Computed values

Measurements on EuTe (phase not stated) find a zone-centre LO phonon of 145 cm⁻¹ (1.8 K, resonant Raman scattering). Within vdW-DF3-opt2, rock-salt EuTe (remark: the same as without the splitting, since it is a metal in vdW-DF3-opt2) is found to have a highest Γ-point phonon frequency including LO-TO splitting of 120 cm^-1.
In experiments on SrF2 (Fm-3m), the zone-centre LO phonon is 384 cm⁻¹ (fluorite, 80 K). Within PBE, cubic SrF2 (#225) is found to have a highest Γ-point phonon frequency including LO-TO splitting of 366 cm^-1 and an ω_LO(q → 0) of 366 cm^-1.
Within rVV10, chalcopyrite CuFeS2 (remark: the same as without the splitting, since it is a metal in rVV10) is found to have a highest Γ-point phonon frequency including LO-TO splitting of 357 cm^-1.
magnetite (Fe3O4) (#227) was studied in PBEsol+U, on the crystal relaxed again in that, with a U of 3.5 eV on Fe, where its highest Γ-point phonon frequency including LO-TO splitting equals 653 cm^-1.
tetragonal Na3SbS4 was studied in r2SCAN+D4, where its highest Γ-point phonon frequency including LO-TO splitting equals 404 cm^-1.
Within BLYP, pyrochlore La2Hf2O7 is found to have a highest Γ-point phonon frequency including LO-TO splitting of 714 cm^-1.
Experiment gives Al1 N1 (F-43m) a zone-centre LO phonon of 902 cm⁻¹ (zincblende). Within PBE+D3, cubic Al1 N1 (#216) is found to have a highest Γ-point phonon frequency including LO-TO splitting of 889 cm^-1 and an ω_LO(q → 0) of 889 cm^-1.
Within PBE0, monoclinic Na2 O7 Ti3 (#11) is found to have a highest Γ-point phonon frequency including LO-TO splitting of 982 cm^-1.